Calculated properties

| Compound | Space group | Case | Method | Remark | Result |
|---|---|---|---|---|---|
| SnS$_{2}$ under HfSSe (Se-Hf-S from the bottom), AbC AcB-stacked bilayer | - | sites lettered from the bottom, anions in capitals, strained to a common lattice | HSE06 on r2SCAN+rVV10 geometries | not checked against measurements | computed band-gap energy 1.33 eV |
| CH$_{3}$C(CH$_{3}$)N on η2-CuAl(001), Al/Cu termination, axes chosen so that b < c < a | - | - | rev-vdW-DF2 | this method missed its lab check | reaction energy to form it from the gases CH$_{4}$, NH$_{3}$ and H$_{2}$ 1.56 eV |
| m-O$_{2}$Zr | - | H interstitial neighboring Y substituting for Zr, charge -1, spin 1/2, about C1 symmetry, nucleus: Zr with 7 O at 2.14 to 2.26 Å and 1 H at 2.35 Å, with the most spin | DD-PBE0 on HSE06 geometries | hardly checked against measurements for such a metal; this charge is never the stable one; much of the isotropic part may be the PAW potential's error; the isotropic part is numerically unsure by about 3 MHz; the orbital term is left out, and may be large; the isotropic part lacks core polarization | ⁹¹Zr isotropic hyperfine coupling constant 59.2 MHz |
| P interstitial in a-W$_{50}$Si$_{20}$N$_{30}$ | - | relaxed from the largest voids, mean over sites | DFT-r2SCAN | a learned potential made the glass | Bader partial charge of phosphorus at the transition state of the lowest-activation-energy hop -0.55 e; Bader atomic volume of P at the saddle point of the lowest-barrier jump 14.9 Å³; magnetic moment on P at the transition state for the lowest-energy-barrier hop 0 Bohr magnetons; d$_{min}$(P–X), X = any atom, at the lowest-energy-barrier saddle point 2.16 Å |
| vapor-phase Cr(CO)$_{5}$(OH$_{2}$) splitting into neutral Cr(CO)$_{4}$(OH$_{2}$) and CO fragments | - | - | ωB97M-V//ωB97X-D3(BJ) | not checked against measurements | 0 K bond dissociation energy 1.28 eV |
| underdense amorphous InGaZnO$_{4}$ of density 5.24 g/cm³ | - | O atom (neighbours Ga at 1.84 Å (which has 4 O), Zn at 1.91 Å (4 O), Zn at 1.97 Å (5 O), In at 2.63 Å (4 O); H at 2.05 Å; 2.05 Å from the defect) at an O vacancy with one H 3.1 Å away (charge -1; as H on metal; the missing O was bonded to 1 In, 2 Ga and 1 Zn; the metals nearest to the vacant site are Zn at 1.6 Å, In at 2.0 Å, Ga at 2.3 Å, In at 3.2 Å and Ga at 3.4 Å) | r2SCAN ΔSCF | not checked against measurements; a learned potential made the glass; it may ionize in a larger cell; metals trap two of the electrons, and in HSE06 such forms are almost never as stable as charge +1; without the cell's charged background, about 0.2 eV higher per unit of positive charge | O 1s chemical shift in binding energy, referenced to the average of all O sites in the defect-free film -0.47 eV |
| clean Ir(111) single-crystal surface | - | ordered monolayer of the alcohol C12H26O (R-OH → RO* + ½ H2, R = dodecyl), 5.24 molecules per nm², 1 per cell | BEEF-vdW on rev-vdW-DF2 geometries | this kind of calculation missed its lab check; such changes were mostly too negative | work function change upon coating -1.04 eV |
| amorphous SiO$_{2}$ terminated with 2.1 OSiMe3 and 2.1 OH per nm² | - | Cl atom (bonded to Hf; Cl-Hf 2.40 Å; one of 2 alike) of intact adsorbed HfCl4, coverage 0.69 per nm² | PBEsol ΔSCF on r2SCAN+rVV10 geometries | not checked against measurements; one small patch, and a learned potential made the glass; the surface is metastable, as it has a lower form | Cl 2p3/2 binding energy shift relative to Cl bonded to Hf in gas-phase HfCl$_{4}$ -3.00 eV |
| alpha-GaN | - | Ga vacancy defect neighboring Si substituting for Ga, net spin 1 μB at charge -1 and 0 μB at charge -2 | HSE06 + one-dimensional multiphonon theory | from an extrapolated curve; other routes probably dominate; such values missed their lab check badly, and real capture can be far faster | hole capture cross section by direct multiphonon emission at 300 K for the defect in charge state -2 1.7e-20 cm²; hole capture cross section by direct multiphonon emission at 150 K for the defect in charge state -2 9e-21 cm²; hole capture cross section by direct multiphonon emission at 450 K for the defect in charge state -2 6.4e-20 cm²; hole capture coefficient C$_{p}$ at 300 K by direct multiphonon capture, initial charge state -2 1.7e-13 cm³/s; E$_{a}$ of the hole-capture cross-section σ$_{p}$(T) around 300 K (initial charge state q = -2) 0.06 eV |
| Ge-for-Ga substitution at a Ga dangling bond with three N back-bonds near the interface of Si$_{3}$N$_{4}$ on polar Al$_{0.25}$Ga$_{0.75}$N surfaces | - | 0.6 Å into the Al0.25Ga0.75N from interface 1, the metal face, (0001), of Al0.25Ga0.75N against Si3N4 | DFT-HSE06 | one site in one model; this method missed its lab check | Fermi level position above the Al$_{0.25}$Ga$_{0.75}$N VBM where the stable charge state changes between +2 and +1 1.44 eV; Fermi level position above the Al$_{0.25}$Ga$_{0.75}$N VBM where the stable charge state changes between +1 and 0 1.70 eV |
| bilayer of H-MoSTe (Te-Mo-S from the bottom) on MoSe2 midway between AbA BcB and AbA CaC stacking | - | sites lettered from the bottom, anions in capitals, strained to a common lattice | rev-vdW-DF2 | not checked against measurements | potential step (top vacuum minus bottom vacuum) -1311.9 mV |
| reaction Ti(CH3)(Cp)* → Ti(Cp)* + CH3* on Si/Ti-terminated C54-TiSi2(131) (axes a < b < c) | - | - | harmonic transition-state theory on optB88-vdW//rev-vdW-DF2 | the same calculation in rev-vdW-DF2 missed its lab check on barriers | base-10 logarithm of the forward reaction rate constant in s⁻¹ at 200 °C 2.2; base-10 logarithm of the forward reaction rate constant in s⁻¹ at 300 °C 4.1; base-10 logarithm of the forward reaction rate constant in s⁻¹ at 400 °C 5.4; log10 of the backward rate constant in site⁻¹ s⁻¹ at 300 °C and unit coverages 9.7 |
| first activated complex in the rupture of the Si-N bond of the SiCN model cluster Si(CH$_{2}$SiH$_{3}$)(OH)$_{2}$-NHSiH$_{3}$ by the combined action of H$_{3}$PO$_{4}$ and H$_{3}$O⁺ in aqueous medium | - | 3 further explicit waters, etchant at 1 mol/L, its parts already together, associative path; at this point: Si-O forms | B3LYP-D4/C-PCM | - | Si(central)–N(leaving) bond length 1.869 Å; magnitude of the imaginary vibrational frequency 46 1/cm; incipient Si–O bond length 2.606 Å; angle between the forming bond and the leaving-group bond 170 deg |
| zinc blende TeZn | - | Al substituting for Zn neighboring Al substituting for Zn, in its lowest form at each charge | DFT-HSE06 | not checked against measurements | lowest eigenvalue of the elastic dipole tensor in charge state 0 (positive for lattice expansion) -0.7 eV; P$_{2}$ (q = 0), elastic dipole tensor eigenvalue with P$_{1}$ ≤ P$_{2}$ ≤ P$_{3}$ (positive for expansion) 2.0 eV; largest eigenvalue of the defect force-dipole tensor at charge 0 (positive when the defect expands the lattice) 4.2 eV |
| otherwise clean Ge(001)-2×1 | - | reaction AsH2* → AsH* + H* (decomposition of an adsorbed fragment; the group's H moves to a surface Ge atom that is three or more bonds from its site, and its As atom bonds to a surface Ge atom that is two bonds from its site) at the two atoms of one dimer (Ge-AsH2 and Ge-H), 2.56 nm² cell | HSE06-D3(BJ)//r2SCAN+rVV10 | r2SCAN+rVV10 missed its lab check on barriers; a lower path may exist; other bonds change too; the saddle covers only part of the step | ΔE‡ 2.13 eV |
| gaseous Ga(NEtMe)2 | - | name: bis(ethylmethylamido)gallium | G0W0@ωB97X-D3(BJ)//ωB97X-D3(BJ) | not checked against measurements | ionization energy of occupied level 7, counted from the highest, degenerate levels grouped 12.2 eV; ionization energy of occupied level 8, counted from the highest, degenerate levels grouped 12.4 eV; ionization energy of occupied level 9, counted from the highest, degenerate levels grouped 12.6 eV; ionization energy of occupied level 10, counted from the highest, degenerate levels grouped 12.8 eV; ionization energy of occupied level 11, counted from the highest, degenerate levels grouped 13.4 eV; ionization energy of occupied level 12, counted from the highest, degenerate levels grouped 13.7 eV |
| (100) surface of Si$_{0.5}$Ge$_{0.5}$, reconstructed p(2×2) with buckled dimers and initially bare, after adsorbing 6.5 Cl per square nanometre | - | 1.23 nm² cell | r2SCAN+rVV10 | one random arrangement of the alloy | mean QTAIM (Bader) atomic charge in the starting surface, surface Ge subsequently bonded to 1 added Cl 0.03 e; average Bader charge on surface Ge atoms with 1 added Cl, after surface modification 0.35 e; mean length of the intact back bonds to Ge, Si before the modification (surface Ge bonded to 1 Cl of the added atoms) 2.488 Å; mean length of the intact back bonds to Ge, Si after the modification (surface Ge bonded to 1 Cl of the added atoms) 2.439 Å |
| Ni2Al3 | P-3m1 | Ta on Ni's site, rich limits set by the pure elements or spontaneous vacancies, ignoring other compounds | PBEsol on r2SCAN geometries | not checked against measurements; may not be converged with the cell's size | defect formation energy of dissolved Ta, Ni-rich chemical potentials, bulk Ta reference 4.03 eV; defect formation energy of dissolved Ta, Al-rich chemical potentials, bulk Ta reference 2.47 eV |
| Si$_{2}$N$_{2}$O in non-crystalline form | - | reaction Si-N + HCl → Si-Cl + H-N of one molecule with one Si-N bond, at one 1.7 Å bond picked as typical, with the attacked Si bonded to 4 N, and the leaving N to 3 Si at angles of 111° and 116° to the bond, before the molecule comes | r2SCAN+rVV10 | a learned potential made the glass | q$_{Bader}$(attacked Si) 3.12 e; Bader effective charge of the departing N atom -2.32 e |
| 2H-AlN | - | O substituting for N neighboring O substituting for N, charge -1, spin 1/2, about C1 symmetry, nucleus: Al with 1 O at 1.80 Å, 2 N at 1.90 to 1.91 Å and 1 Al at 2.54 Å, 2.9 Å from the atom with the most spin | r2SCAN on HSE06 geometries | this charge is never the stable one | ²⁷Al nuclear quadrupole coupling constant (NQCC) -3.30 MHz; net unpaired spin inside the atomic Voronoi polyhedron 0.164 electrons |
| uncovered (110) face of tungsten | - | band of the bend of CH bonded to two C and W (the lower in wavenumber of 2 such; 2 modes per cell) at the reacting site after the step RuCp2 → Ru(C5H5)* + C5H5*, 1.1 nm² cell | r2SCAN+rVV10 | the product may have lower forms | portion of the band attributable to the stated motion 70 % |
| bare, unpassivated ($\bar{1}$11) surface of the monoclinic polymorph of HfO$_{2}$ | - | W atom (in F5W; bonded to 5 F, and to 2 O of the surface) of the adsorbed product of the step WF6 → WF5* + F*, coverage 0.76 per nm² | r2SCAN ΔSCF on r2SCAN+rVV10 geometries | its lab check passed, but had no case like this; its calibration, in a metal, may not carry over; the product may have lower forms; less sure, as electrons probably drifted into a level that the hole pulls down; functionals disagree widely; less sure for a transition metal in a compound | W 4f7/2 BE (vs. E$_{vac}$ of the adsorbate-free surface, one-point calibration to experiment) 42.44 eV |
| complex of one oxygen vacancy and 2 hydrogen atoms near the interface of Al$_{2}$O$_{3}$ on the cation-terminated In$_{0.5}$Ga$_{0.5}$As(001) surface | - | 0.1 Å into the In0.5Ga0.5As from interface 1, the upper cation-terminated (001) face of In0.5Ga0.5As against Al2O3 | DFT-HSE06 | one site in one model; not checked against measurements | binding energy (positive if bound) relative to 2 separate atoms of interstitial H 4.4 Å into the amorphous Al2O3 (Fermi level at the VBM of In0.5Ga0.5As) -2.39 eV; binding energy (positive if bound) relative to 2 separate atoms of interstitial H 4.4 Å into the amorphous Al2O3 (Fermi level at mid-gap of In0.5Ga0.5As) -2.39 eV; binding energy (positive if bound) relative to 2 separate atoms of interstitial H 4.4 Å into the amorphous Al2O3 (Fermi level at the CBM of In0.5Ga0.5As) -2.28 eV |
| the reaction Hf(CH3O)(MeCp)2(CH3)* → Hf(cyclo[C(CH2)CHCHCHCH])(CH3O)(MeCp)(CH3)* + H* on Hf/N-terminated HfN(100) | - | - | harmonic transition-state theory on RPBE//rev-vdW-DF2 | an adsorbate's ring lies on the surface, and has nearly left its metal | log10 of the backward rate constant in site⁻¹ s⁻¹ at 300 °C and unit coverages -4.8 |
| polar orthorhombic (Pca21) Hf0.5Zr0.5O2 with Y on 12.5% of the cation sites and F on 6.25% of the anion sites | - | stress-free, one quasi-random Hf14Zr14Y4O60F4 cell, uniform polarization reversal with oxygen crossing the cation planes, through Pbcm | r2SCAN+rVV10 | not checked against measurements | polarization reversal barrier 141.7 meV per formula unit; energy of the switched state relative to the initial state, with the dopant sites unchanged 6.4 meV per formula unit; spontaneous polarisation along c, taken as half the switched charge 64.1 μC/cm2 |
| interstitial-type O defect near the boundary of non-crystalline Al$_{2}$O$_{3}$ on non-crystalline In$_{3}$GaZn$_{2}$O$_{8}$ | - | 3.6 Å into the amorphous Al2O3 from interface 1, bonded to 1 Al + 1 In + 1 O at charge +1, bonded to 3 Al at charge -2, Fermi level at the VBM of amorphous In3GaZn2O8, against O2 molecules | DFT-r2SCAN | one site in one model; not converged with the cell's size; not checked against measurements | ΔE$_{f}$, charge state -1 1.96 eV |
| second saddle point on the aqueous HF$_{2}$⁻/NH$_{4}$⁺ cleavage path of the Ge-Si bond of Ge(OH)$_{3}$-SiH$_{3}$ (cluster model of SiGe), HF$_{2}$⁻ attacking | - | 3 further explicit waters, etchant at 1 mol/L, its parts already together, associative path; at this point: Ge-Si breaks and 2 H transfers | ωB97M-V/SMD//B3LYP-D4 | - | Wiberg bond index of the Ge–Si bond to the leaving group 0.08; partial charge on the central Ge from IAO population analysis 1.80 e; IAO partial charge of the leaving silicon atom -0.25 e |
| the reaction N2H4* + F* → NH2NH* + HF* on Pt(111) | - | - | harmonic transition-state theory on rev-vdW-DF2 | this method missed its lab check on barriers | log10 of the backward rate constant in site⁻¹ s⁻¹ at 300 °C and unit coverages 7.4 |
| Ge interstitial in a-MoN | - | relaxed from the largest voids, mean over sites | DFT-r2SCAN | not checked against measurements; a learned potential made the glass; an estimate, as the glass settled further at some sites | dissolution energy relative to bulk Ge 1.18 eV |
| Pd$_{2}$Si | P$\bar{6}$2m, hexagonal | Ti diffusing interstitially | DFT-r2SCAN | not checked against measurements | energy barrier for migration parallel to [001] 2.45 eV; upper bound on the barrier to 3D long-range migration, E$_{m}$ 3.62 eV; solution energy at the highest saddle point, relative to bulk Ti 2.50 eV |
| bare Pnma-NiSi(010) (shortest cell edge along b) | - | C atom (bonded to H, C and N, and to Ni of the surface) of intact adsorbed pyrrole, coverage 0.89 per nm² | RPBE ΔSCF on r2SCAN+rVV10 geometries | not checked against measurements; the thin slab distorts; the surface is metastable, as it has a lower form | core-level C 1s binding-energy shift (relative to C bonded to H, N and C in gaseous pyrrole, after adding the adsorbate-free surface's work function) -0.71 eV |
| cubic diamond (C) | - | substitutional S impurity neighboring a substitutional S impurity, charge +1, spin 1/2, about C2h symmetry, nucleus: C with 4 C at 1.53 to 1.57 Å, 2.55 Å from the atom with the most spin, mean of 4 alike | DFT-HSE06 | - | isotropic ¹³C hyperfine coupling constant 6.46 MHz; dipolar ¹³C hyperfine coupling constant T (A∥ = a$_{iso}$ + 2T) 0.70 MHz; net unpaired spin inside the atomic Voronoi polyhedron 0.004 electrons; s-orbital spin population in the atom's PAW sphere 0.001 electrons; local p-channel spin population (PAW-sphere projection) -0.002 electrons |